Calculated properties

Task: estimate the transition-state theory on rev-vdW-DF2//r²SCAN+rVV10 result for the reaction O-[C3H9Si]* + ZrCl4 → O-ZrCl3* + [C3H9Si]Cl at a full inhibitor layer of (dimethylamino)trimethylsilane (bound by SiMe3(NMe2) + H* → SiC3H9* + C2H7N; 2.5 per nm²) on amorphous HfO$_{2}$ with 6.7 OH/nm² (lateral cell area 1.19 nm², under 10 Pa of gas) (remark: not checked against measurements; one patch of a glass that a learned potential made; with estimated vibrations).
Answer: log10(r$_{net}$ / s⁻¹) per site at 150 °C, competing reactions neglected -5.3, log10(r$_{net}$ / s⁻¹) per site at 250 °C, competing reactions neglected -4.6 and log10(r$_{net}$ / s⁻¹) per site at 350 °C, competing reactions neglected -4.0

Task: estimate the transition-state theory on optB88-vdW//r²SCAN+rVV10 result for the reaction C4H7O2* → C3H7* + CO2 at a full inhibitor layer of butanoic acid (bound by nPrCOOH → C4H7O2* + ½ H2; 5.6 per nm²) on TiN (100), bare (supercell area of 1.78 nm²) (remark: r2SCAN+rVV10 missed its lab check on layers' densities and losses; a higher saddle may lie on the way; faster ways of decomposing weren't searched; the loss may only thin the layer; with estimated vibrations).
Answer: log10(r$_{net}$ / s⁻¹) per site at 150 °C, competing reactions neglected -22.5, log10(r$_{net}$ / s⁻¹) per site at 250 °C, competing reactions neglected -15.6, log10(r$_{net}$ / s⁻¹) per site at 350 °C, competing reactions neglected -11.0 and log10(r$_{net}$ / s⁻¹) per site at 450 °C, competing reactions neglected -7.6